First-principles data

| Formula | Symmetry | System | Method | E<sub>coh</sub> [eV per atom] | measured |
|---|---|---|---|---|---|
| rhombohedral B<sub>4</sub>C | R-3m | geometry optimized with r2SCAN | diffusion Monte Carlo | 6.39 | cohesive energy 6.36 eV per atom (rhombohedral, atomization energy from thermochemical data at 298 K) |
| GdFeO3 | Pnma | - | r²SCAN | 6.19 | - |
| K<sub>2</sub>CeP<sub>2</sub>O<sub>8</sub> | I4<sub>1</sub>/amd | - | r²SCAN | 5.48 | - |
| α-MoNa<sub>2</sub>O<sub>4</sub> | - | geometry optimized with r2SCAN | AFQMC | 4.96 | - |
| Ba2ZrS4 | I4/mmm | - | r²SCAN | 5.30 | - |
| intermetallic ScPd | Pm-3m | geometry optimized with r2SCAN | RPA | 4.68 | - |
| CuBiOSe | P4/nmm | - | r²SCAN | 3.61 | - |
| TiCl<sub>4</sub> (titanium chloride) | P2<sub>1</sub>/c | lattice parameters and atomic positions from r2SCAN+rVV10 | RPA | 3.53 | - |
| Re<sub>3</sub>B (rhenium boride) | Cmcm | - | r²SCAN | 7.43 | - |
| pyrochlore Hf<sub>2</sub>La<sub>2</sub>O<sub>7</sub> | - | - | r²SCAN | 7.53 | - |
| WCl<sub>6</sub> (tungsten chloride) | R-3 | - | r²SCAN | 3.29 | - |
| Pd(IO3)2 | Pbca | - | r²SCAN | 2.94 | - |